Simulation summary

Compound  Symmetry  Functional  Remark  Result
Hg<sub>4</sub>Zn<sub>3</sub>Cd<sub>3</sub>S<sub>6</sub>Te<sub>4</sub>  Cm  Stillinger-Weber (force field)  -  G<sub>Hill</sub> 24.21 GPa; isotropic Young's modulus in the Voigt–Reuss–Hill (VRH) scheme 64.36 GPa; highest Gamma-point phonon wavenumber of the calculated cell 419.8 cm-1; energy of mixing ΔE<sub>mix</sub> (reference states: Hg<sub>2</sub>Cd<sub>3</sub>S<sub>3</sub>Te<sub>2</sub> and Hg<sub>2</sub>Zn<sub>3</sub>S<sub>3</sub>Te<sub>2</sub>, both in space group R3m) 5.064 meV atom⁻¹; Poisson's ratio from the Hill-averaged bulk and shear moduli 0.329; longitudinal acoustic velocity (polycrystalline average) 3.859 km s⁻¹
RhAgAuZn3  I4/mmm  PET-OMAD-S (machine-learned potential)  -  G<sub>Hill</sub> 41.07 GPa; isotropic Young's modulus in the Voigt–Reuss–Hill (VRH) scheme 111.8 GPa; highest Gamma-point phonon wavenumber of the calculated cell 237.9 cm-1; energy of mixing ΔE<sub>mix</sub> (reference states: RhAu<sub>2</sub>Zn<sub>3</sub> and RhAg<sub>2</sub>Zn<sub>3</sub>, both in space group P4/mmm) -14.27 meV atom⁻¹; Poisson's ratio from the Hill-averaged bulk and shear moduli 0.361; longitudinal acoustic velocity (polycrystalline average) 4.040 km s⁻¹
Cs<sub>2</sub>K<sub>2</sub>CdAsP  R3m  HSE06  -  G<sub>Hill</sub> 6.04 GPa; isotropic Young's modulus in the Voigt–Reuss–Hill (VRH) scheme 15.88 GPa; energy of mixing ΔE<sub>mix</sub> (reference states: Cs<sub>2</sub>K<sub>2</sub>CdP<sub>2</sub> and Cs<sub>2</sub>K<sub>2</sub>CdAs<sub>2</sub>, both in space group R-3m) 0.786 meV atom⁻¹; Poisson's ratio from the Hill-averaged bulk and shear moduli 0.314; longitudinal acoustic velocity (polycrystalline average) 2.671 km s⁻¹; aggregate shear-wave velocity V<sub>S</sub> 1.391 km s⁻¹
full-Heusler Ba<sub>2</sub>AuSb  -  PBEsol  -  G<sub>Hill</sub> 18.81 GPa; isotropic Young's modulus in the Voigt–Reuss–Hill (VRH) scheme 48.20 GPa; Poisson's ratio from the Hill-averaged bulk and shear moduli 0.282; longitudinal acoustic velocity (polycrystalline average) 2.892 km s⁻¹; aggregate shear-wave velocity V<sub>S</sub> 1.594 km s⁻¹; Debye temperature (elastic) 164.4 K
Hg5Se2Te3  Imm2  MACE-MPA-0 (machine-learned potential)  -  G<sub>Hill</sub> 13.96 GPa; isotropic Young's modulus in the Voigt–Reuss–Hill (VRH) scheme 37.24 GPa; highest Gamma-point phonon wavenumber of the calculated cell 143.8 cm-1; Poisson's ratio from the Hill-averaged bulk and shear moduli 0.334; longitudinal acoustic velocity (polycrystalline average) 2.753 km s⁻¹; aggregate shear-wave velocity V<sub>S</sub> 1.374 km s⁻¹
Fe11Co  P-6m2  SevenNet-l3i5 (machine-learned potential)  -  G<sub>Hill</sub> 104.2 GPa; isotropic Young's modulus in the Voigt–Reuss–Hill (VRH) scheme 260.7 GPa; elastic constant C<sub>11</sub> 346.9 GPa; elastic constant C<sub>12</sub> 181.6 GPa; elastic constant C<sub>13</sub> 44.14 GPa; elastic constant C<sub>33</sub> 351.9 GPa
Sn<sub>3</sub>TeSe<sub>3</sub>  P2<sub>1</sub>/m  MACE-MPA-0 (machine-learned potential)  -  G<sub>Hill</sub> 13.17 GPa; isotropic Young's modulus in the Voigt–Reuss–Hill (VRH) scheme 34.23 GPa; Poisson's ratio from the Hill-averaged bulk and shear moduli 0.299; longitudinal acoustic velocity (polycrystalline average) 2.869 km s⁻¹; aggregate shear-wave velocity V<sub>S</sub> 1.535 km s⁻¹; Debye temperature (elastic) 163.2 K
Ta<sub>11</sub>Nb  Cmmm  SevenNet-l3i5 (machine-learned potential)  -  G<sub>Hill</sub> 19.89 GPa; isotropic Young's modulus in the Voigt–Reuss–Hill (VRH) scheme 57.70 GPa; Poisson's ratio from the Hill-averaged bulk and shear moduli 0.451; longitudinal acoustic velocity (polycrystalline average) 3.749 km s⁻¹; aggregate shear-wave velocity V<sub>S</sub> 1.124 km s⁻¹; Debye temperature (elastic) 144.7 K
Na2Li2ZrSO3  Cm  MACE-MPA-0+D3(BJ) (machine-learned potential)  -  G<sub>Hill</sub> 38.38 GPa; isotropic Young's modulus in the Voigt–Reuss–Hill (VRH) scheme 93.80 GPa; highest Gamma-point phonon wavenumber of the calculated cell 610.5 cm-1; Poisson's ratio from the Hill-averaged bulk and shear moduli 0.222; longitudinal acoustic velocity (polycrystalline average) 5.747 km s⁻¹; aggregate shear-wave velocity V<sub>S</sub> 3.435 km s⁻¹
Ge3SSeTe  Cm, monoclinic  PET-OMat-S (machine-learned potential)  -  G<sub>Hill</sub> 18.80 GPa; isotropic Young's modulus in the Voigt–Reuss–Hill (VRH) scheme 47.20 GPa; Poisson's ratio from the Hill-averaged bulk and shear moduli 0.256; longitudinal acoustic velocity (polycrystalline average) 3.344 km s⁻¹; aggregate shear-wave velocity V<sub>S</sub> 1.916 km s⁻¹; Debye temperature (elastic) 217.7 K
CaMg<sub>2</sub>CdTe<sub>4</sub>  I4/mmm  LDA  -  G<sub>Hill</sub> 30.17 GPa; isotropic Young's modulus in the Voigt–Reuss–Hill (VRH) scheme 76.41 GPa; elastic constant C<sub>11</sub> 110.8 GPa; elastic constant C<sub>12</sub> 24.06 GPa; elastic constant C<sub>13</sub> 27.33 GPa; elastic constant C<sub>33</sub> 112.0 GPa
FeCoPt<sub>4</sub>Ni<sub>2</sub>  I4/mmm  EAM (force field)  -  G<sub>Hill</sub> 57.21 GPa; isotropic Young's modulus in the Voigt–Reuss–Hill (VRH) scheme 157.8 GPa; elastic constant C<sub>11</sub> 282.4 GPa; elastic constant C<sub>12</sub> 189.4 GPa; elastic constant C<sub>13</sub> 199.9 GPa; elastic constant C<sub>33</sub> 230.5 GPa
YBiC3N6  R3c  MACE-MPA-0 (machine-learned potential)  -  G<sub>Hill</sub> 20.85 GPa; isotropic Young's modulus in the Voigt–Reuss–Hill (VRH) scheme 57.72 GPa; highest Gamma-point phonon wavenumber of the calculated cell 2266 cm-1; energy of mixing ΔE<sub>mix</sub> (reference states: Y<sub>2</sub>C<sub>3</sub>N<sub>6</sub> and Bi<sub>2</sub>C<sub>3</sub>N<sub>6</sub>, both in space group R-3c) -15.76 meV atom⁻¹; Poisson's ratio from the Hill-averaged bulk and shear moduli 0.385; longitudinal acoustic velocity (polycrystalline average) 5.452 km s⁻¹
In<sub>2</sub>BiSe<sub>4</sub>  Imma  SevenNet-0 (machine-learned potential)  -  G<sub>Hill</sub> 7.72 GPa; isotropic Young's modulus in the Voigt–Reuss–Hill (VRH) scheme 21.83 GPa; highest Gamma-point phonon wavenumber of the calculated cell 160.2 cm-1; Poisson's ratio from the Hill-averaged bulk and shear moduli 0.414; longitudinal acoustic velocity (polycrystalline average) 2.994 km s⁻¹; aggregate shear-wave velocity V<sub>S</sub> 1.147 km s⁻¹
YInO3  Pnma  SevenNet-l3i5 (machine-learned potential)  -  G<sub>Hill</sub> 52.57 GPa; isotropic Young's modulus in the Voigt–Reuss–Hill (VRH) scheme 140.7 GPa; Poisson's ratio from the Hill-averaged bulk and shear moduli 0.338
NaMg<sub>2</sub>AlSe<sub>2</sub>S<sub>2</sub>  Fmm2  WC  -  G<sub>Hill</sub> 11.39 GPa; isotropic Young's modulus in the Voigt–Reuss–Hill (VRH) scheme 30.89 GPa; highest Gamma-point phonon wavenumber of the calculated cell 441.0 cm-1; energy of mixing ΔE<sub>mix</sub> (reference states: NaMg<sub>2</sub>AlS<sub>4</sub> and NaMg<sub>2</sub>AlSe<sub>4</sub>, both in space group I-42m) 4.298 meV atom⁻¹; Poisson's ratio from the Hill-averaged bulk and shear moduli 0.356; longitudinal acoustic velocity (polycrystalline average) 4.331 km s⁻¹
Al<sub>4</sub>TiGeO<sub>10</sub>  Amm2  PBEsol  -  G<sub>Hill</sub> 99.44 GPa; isotropic Young's modulus in the Voigt–Reuss–Hill (VRH) scheme 255.6 GPa; Poisson's ratio from the Hill-averaged bulk and shear moduli 0.285
NiAu<sub>4</sub>Ag  P4/mmm  MACE-MPA-0 (machine-learned potential)  -  G<sub>Hill</sub> 28.75 GPa; isotropic Young's modulus in the Voigt–Reuss–Hill (VRH) scheme 80.09 GPa; elastic constant C<sub>11</sub> 166.2 GPa; elastic constant C<sub>12</sub> 97.47 GPa; elastic constant C<sub>13</sub> 114.5 GPa; elastic constant C<sub>33</sub> 138.9 GPa
Rb<sub>5</sub>AuO<sub>2</sub>Te  P4/mmm  HSE06  -  G<sub>Hill</sub> 9.70 GPa; isotropic Young's modulus in the Voigt–Reuss–Hill (VRH) scheme 25.23 GPa; elastic constant C<sub>11</sub> 37.49 GPa; elastic constant C<sub>12</sub> 8.34 GPa; elastic constant C<sub>13</sub> 13.66 GPa; elastic constant C<sub>33</sub> 46.24 GPa
Fe5Pt  R-3m  EAM (force field)  not the ground state  G<sub>Hill</sub> 23.92 GPa; isotropic Young's modulus in the Voigt–Reuss–Hill (VRH) scheme 67.63 GPa; elastic constant C<sub>11</sub> 165.5 GPa; elastic constant C<sub>12</sub> 115.7 GPa; elastic constant C<sub>13</sub> 111.9 GPa; elastic constant C<sub>33</sub> 163.3 GPa
V3Mo  Immm  MACE-MPA-0 (machine-learned potential)  -  G<sub>Hill</sub> 46.44 GPa; isotropic Young's modulus in the Voigt–Reuss–Hill (VRH) scheme 129.9 GPa; Poisson's ratio from the Hill-averaged bulk and shear moduli 0.399; longitudinal acoustic velocity (polycrystalline average) 6.115 km s⁻¹; aggregate shear-wave velocity V<sub>S</sub> 2.512 km s⁻¹; Debye temperature (elastic) 350.9 K
Mo<sub>6</sub>CuPt  Pm-3  MACE-MPA-0 (machine-learned potential)  -  G<sub>Hill</sub> 81.59 GPa; isotropic Young's modulus in the Voigt–Reuss–Hill (VRH) scheme 224.2 GPa; highest Gamma-point phonon wavenumber of the calculated cell 180.9 cm-1; energy of mixing ΔE<sub>mix</sub> (reference states: Mo<sub>3</sub>Pt and Mo<sub>3</sub>Cu, both in space group Pm-3n) 15.90 meV atom⁻¹; Poisson's ratio from the Hill-averaged bulk and shear moduli 0.374; longitudinal acoustic velocity (polycrystalline average) 6.010 km s⁻¹
BiSb<sub>3</sub>Se<sub>4</sub>Te<sub>2</sub>  Cm  PET-MAD-S 1.6+D3(BJ) (machine-learned potential)  -  G<sub>Hill</sub> 18.76 GPa; isotropic Young's modulus in the Voigt–Reuss–Hill (VRH) scheme 47.69 GPa; Poisson's ratio from the Hill-averaged bulk and shear moduli 0.271
Li2La4AgAuO4Se4  I-42m  MACE-MPA-0 (machine-learned potential)  -  G<sub>Hill</sub> 29.38 GPa; isotropic Young's modulus in the Voigt–Reuss–Hill (VRH) scheme 77.19 GPa; highest Gamma-point phonon wavenumber of the calculated cell 490.4 cm-1; energy of mixing ΔE<sub>mix</sub> (reference states: LiLa<sub>2</sub>AgO<sub>2</sub>Se<sub>2</sub> and LiLa<sub>2</sub>AuO<sub>2</sub>Se<sub>2</sub>, both in space group P-4m2) -0.860 meV atom⁻¹; Poisson's ratio from the Hill-averaged bulk and shear moduli 0.314; longitudinal acoustic velocity (polycrystalline average) 4.031 km s⁻¹